compound	symmetry	case	functional	remark	result
Sr-Ca-In-Bi compound Sr7CaIn2Bi2	Fmm2	-	PBE+SOC	doubtful: it includes the strain energy of another functional's geometry	excess enthalpy over a mechanical mixture of P4mm Ca4InBi and P4mm Sr4InBi -12.66 meV/atom
cubic CsO4Cl	-	(001) slab, 16.2 Å thick layer	r2SCAN	-	surface energy 0.07 J/m²
ordered PbS0.5Se0.5	P4mm	(110) slab, 9.2 Å thick layer	LDA	-	valence band maximum below the vacuum level 4.59 eV
CsRbMg2Br3I3	P-6m2	-	PBEsol	-	direction-averaged optical dielectric constant 3.412; orientationally averaged refractive index in the long-wavelength limit 1.847; extraordinary minus ordinary refractive index -0.008
ordered InSb0.25P0.75	P-43m	N-on-P substitution, sublattice concentration 1/12	LDA	doubtful: it includes the strain energy of another functional's geometry	substitution energy E_sub 0.58 eV
germanium(II) telluride	-	(11-20)-oriented film, approx. thickness 8 Å, Pb instead of the outermost Ge	HSE06	-	calculated bandgap energy 1.03 eV
L12 Fe3Pt	Pm-3m	(111) slab, 4.2 Å thick layer	PBEsol	-	work function φ 4.91 eV
2H delafossite silver cobaltite	-	(11-20) slab, 4.3 Å thick layer	LDA	-	work function φ 4.85 eV
CdZn2O3	C2	(100) surface, 5.1 Å film	PBE	-	surface energy 0.80 J/m²
Si2CGe	P-4m2	neutral Si-on-C antisite, 32-atom cell	PBEsol	-	density of electronic states g(E) within roughly 0.4 eV on either side of the Fermi level 0.175 states/eV per atom
Hf3CN2	Immm	(010) slab, 4.6 Å thick layer	PBE	-	surface energy 1.70 J/m²
In-Ga-Sn compound InGa2Sn3	I-4m2	-	LDA	-	density of electronic states g(E) within roughly 0.4 eV on either side of the Fermi level 0.524 states/eV per atom; ω_max(Γ) of the simulation cell 165.5 1/cm